Computed values

Formula & Space group & System & Functional & Remark & Result \\
\hline
hydroxylated ($\bar{1}$11) surface of monoclinic HfO$_2$ with 2.3 terminal OH/nm² and 2.3 bridging OH/nm² & - & band of the bend of OH bonded to two Hf (the 2nd highest in wavenumber of 7 such; one mode per cell) at the reacting site before the step O-H* + O-Hf(OH)3* → (O)2Hf(OH)2* + H2O (earlier: HfCl4 binds at O-H and loses Cl as HCl, then H2O replaces the grafted group's Cl with OH, releasing HCl (three times)), cell area 1.3 nm² & rev-vdW-DF2 & such values missed their lab check in r2SCAN+rVV10 & ν̃_harm 962 1/cm \\
β-Si$_3$N$_4$(0001) with NH$_2$ and NH coverages of 6.0 and 6.0 nm⁻² & - & band of the Si-N stretch of NH2 bonded to Si (mixed with the motion of the slab's own bonds; the higher in wavenumber of 2 such; 2 modes per cell) at the reacting site after the step Ru(chd)(CO)3 → Ru(chd)(CO)2* + CO (chd = 1,3-cyclohexadiene), cell area 1.5 nm² & GGA-PBEsol & such values missed their lab check in r2SCAN+rVV10; the product may have lower forms & intensity-weighted band centre (harmonic) 854 1/cm \\
clean (0001) surface of ruthenium & - & band of the rock of CH2 bonded to C and three Ru (one mode per cell) at the reacting site before the step Et* → CH2=CH2* + H* (earlier: Et is adsorbed alone), cell area 1.0 nm² & rev-vdW-DF2 & such values missed their lab check in r2SCAN+rVV10 & ν̃_harm 596 1/cm \\
wurtzite GaN & P63mc & Si on Ga's site next to interstitial F, charge 0, Cs symmetry, local vibrational mode: the highest of 10 found about its light atoms & RPBE at r²SCAN's lattice & further local modes may be missing & ν$_{harm}$ 837 1/cm \\
clean (110) surface of molybdenum & - & band of the Al-C stretch of CH3 bonded to Al and Mo (mixed with the Mo-C stretch of CH3 bonded to Al and Mo; one mode per cell) at the reacting site after the step AlHMe2 → AlMe2* + H*, cell area 1.1 nm² & GGA-PBEsol & such values missed their lab check in r2SCAN+rVV10; the product may have lower forms & ν̃_harm 459 1/cm \\
α-cristobalite SiO$_2$(101) surface with 4.9 single silanol groups per nm² & - & band of the O-H stretch of hydrogen-bonded OH bonded to Si (one mode per cell) at the reacting site after the step Hf-O-H* + SiMe3(NMe2) → Hf-O-SiMe3* + HNMe2 (earlier: HfCl4 binds at O-H and loses Cl as HCl, then H2O replaces the grafted group's Cl with OH, releasing HCl (three times)), cell area 1.6 nm² & rev-vdW-DF2 & such values missed their lab check in r2SCAN+rVV10; another conformer than in r2SCAN+rVV10; the product may have lower forms & ν̃_harm 3238 1/cm \\
NH$_2$/H-terminated Si(100)-(2×1) (one of each per dimer, all NH$_2$ on the same side of the dimer row) & - & band of the N-C stretch of CH2 bonded to C and N (mixed with the N-C stretch of CH3 bonded to N; the higher in wavenumber of 2 such; 3 modes per cell) at the reacting site after the step N-H* + Hf(NEtMe)4 → N-Hf(NEtMe)3* + HNEtMe, cell area 1.2 nm² & r²SCAN+rVV10 & the product may have lower forms & intensity-weighted band centre (harmonic) 1173 1/cm; harmonic wavenumber after deuteration (H → D) 1163 1/cm \\
amorphous InGaZnO$_4$ surface with 6.9 OH groups per nm² & - & band of the O-H stretch of hydrogen-bonded OH bonded to two Zn (one mode per cell) at the reacting site after the step O-H* + Si(OEt)4 → O-Si(OEt)3* + EtOH, cell area 1.2 nm² & GGA-PBEsol & such values missed their lab check in r2SCAN+rVV10; one small patch, and a learned potential made the glass; the product may have lower forms & ν̃_harm 3354 1/cm \\
clean (111) surface of iridium & - & band of the bend of CH bonded to two C and Pt (mixed with the C-C stretch of CH bonded to two C and Pt; the highest in wavenumber of 4 such; one mode per cell) at the reacting site after the step Pt(MeCp)Me3 → Pt(MeCp)Me2* + Me*, cell area 1.0 nm² & r²SCAN+rVV10 & such values missed their lab check in r2SCAN+rVV10; other bonds also changed, which the equation doesn't show; the product may have lower forms & ν̃_harm 1368 1/cm \\